Computed values

[DFT-r2SCAN] V in Im3̄m, interstitial H atom, lowest-energy site, H coordinated by 4 V (remark: run without spin, though r2SCAN would give the crystal moments): H vibrational energy ħω (lowest of three modes, frozen host lattice) = 127 meV, ħω_2 of H in the frozen host (ω1 ≤ ω2 ≤ ω3) = 191 meV, energy of the highest of the three local vibrational modes of H in a frozen host lattice = 191 meV
[DFT-r2SCAN] tantalum nitride (TaN) in P6̄m2, H bound to the Ta vacancy, H with 2 Ta and 4 N neighbors: H vibrational energy ħω (lowest of three modes, frozen host lattice) = 120 meV, ħω_2 of H in the frozen host (ω1 ≤ ω2 ≤ ω3) = 190 meV, energy of the highest of the three local vibrational modes of H in a frozen host lattice = 234 meV
[DFT-r2SCAN] ruthenium silicide (RuSi) in Pm3̄m, H bound to the Si vacancy, H with 2 Ru and 2 Si neighbors: H vibrational energy ħω (lowest of three modes, frozen host lattice) = 51 meV, ħω_2 of H in the frozen host (ω1 ≤ ω2 ≤ ω3) = 144 meV, energy of the highest of the three local vibrational modes of H in a frozen host lattice = 152 meV
[DFT-r2SCAN] tungsten nitride (WN) in Pm3̄m, Hᵢ migration, at the highest-energy saddle point for 3D diffusion, H coordinated by 3 N and 3 W: energy ħω of the lower of the two H modes transverse to the diffusion path (frozen lattice) = 76 meV, energy ħω of the higher of the two H modes transverse to the diffusion path (frozen lattice) = 107 meV
[DFT-r2SCAN] Nb2N in P-31m, H migration by the interstitial mechanism, at the highest saddle for diffusion in three dimensions, H next to 4 Nb and 3 N: energy ħω of the lower of the two H modes transverse to the diffusion path (frozen lattice) = 193 meV, energy ħω of the higher of the two H modes transverse to the diffusion path (frozen lattice) = 242 meV
[DFT-r2SCAN] intermetallic RhAl in Pm3̄m, H bound to the Al vacancy, H with 2 Rh and 1 Al neighbors: H vibrational energy ħω (lowest of three modes, frozen host lattice) = 56 meV, ħω_2 of H in the frozen host (ω1 ≤ ω2 ≤ ω3) = 133 meV, energy of the highest of the three local vibrational modes of H in a frozen host lattice = 145 meV
[DFT-r2SCAN] titanium carbide (TiC) in Fm3̄m, interstitial H atom, lowest-energy site, H coordinated by 1 C: H vibrational energy ħω (lowest of three modes, frozen host lattice) = 164 meV, ħω_2 of H in the frozen host (ω1 ≤ ω2 ≤ ω3) = 164 meV, energy of the highest of the three local vibrational modes of H in a frozen host lattice = 284 meV
[DFT-r2SCAN] HfC in Fm-3m, interstitial H, most stable site, H next to 1 C: H vibrational energy ħω (lowest of three modes, frozen host lattice) = 161 meV, ħω_2 of H in the frozen host (ω1 ≤ ω2 ≤ ω3) = 161 meV, energy of the highest of the three local vibrational modes of H in a frozen host lattice = 293 meV
[DFT-r2SCAN] intermetallic Ni₂Al₃ in P3̄m1, H bound to the Ni vacancy, H adjacent to 2 Al: H vibrational energy ħω (lowest of three modes, frozen host lattice) = 37 meV, ħω_2 of H in the frozen host (ω1 ≤ ω2 ≤ ω3) = 97 meV, energy of the highest of the three local vibrational modes of H in a frozen host lattice = 170 meV
[DFT-r2SCAN] molybdenum carbide (MoC) in P6̄m2, interstitial H atom, most favorable position, H surrounded by 3 Mo and 6 C atoms: H vibrational energy ħω (lowest of three modes, frozen host lattice) = 52 meV, ħω_2 of H in the frozen host (ω1 ≤ ω2 ≤ ω3) = 244 meV, energy of the highest of the three local vibrational modes of H in a frozen host lattice = 244 meV
[DFT-r2SCAN] intermetallic RuTi in Pm3̄m, Hᵢ migration, at the highest-energy saddle point for 3D diffusion, H coordinated by 1 Ru and 2 Ti: energy ħω of the lower of the two H modes transverse to the diffusion path (frozen lattice) = 192 meV, energy ħω of the higher of the two H modes transverse to the diffusion path (frozen lattice) = 238 meV
[DFT-r2SCAN] rhodium silicide (RhSi) in Pnma, H bound to the Si vacancy, H adjacent to 3 Rh: H vibrational energy ħω (lowest of three modes, frozen host lattice) = 87 meV, ħω_2 of H in the frozen host (ω1 ≤ ω2 ≤ ω3) = 93 meV, energy of the highest of the three local vibrational modes of H in a frozen host lattice = 141 meV
[DFT-r2SCAN] Al3Sc in Pm-3m, H trapped at a vacancy of Al, H next to 1 Al and 2 Sc: H vibrational energy ħω (lowest of three modes, frozen host lattice) = 68 meV, ħω_2 of H in the frozen host (ω1 ≤ ω2 ≤ ω3) = 118 meV, energy of the highest of the three local vibrational modes of H in a frozen host lattice = 123 meV
[DFT-r2SCAN] tantalum boride (TaB₂) in P6/mmm, interstitial H atom, most favorable position, H surrounded by 2 B and 3 Ta atoms (remark: the real crystal is probably full of vacancies, unlike this ideal one): H vibrational energy ħω (lowest of three modes, frozen host lattice) = 57 meV, ħω_2 of H in the frozen host (ω1 ≤ ω2 ≤ ω3) = 190 meV, energy of the highest of the three local vibrational modes of H in a frozen host lattice = 190 meV
[DFT-r2SCAN] Cu in Fm-3m, H trapped at a vacancy, H next to 5 Cu: H vibrational energy ħω (lowest of three modes, frozen host lattice) = 74 meV, ħω_2 of H in the frozen host (ω1 ≤ ω2 ≤ ω3) = 108 meV, energy of the highest of the three local vibrational modes of H in a frozen host lattice = 108 meV
[DFT-r2SCAN] Pd2Si in P-62m, H trapped at a vacancy of Pd, the lowest of the inequivalent Pd sites, H next to 2 Pd: H vibrational energy ħω (lowest of three modes, frozen host lattice) = 57 meV, ħω_2 of H in the frozen host (ω1 ≤ ω2 ≤ ω3) = 138 meV, energy of the highest of the three local vibrational modes of H in a frozen host lattice = 140 meV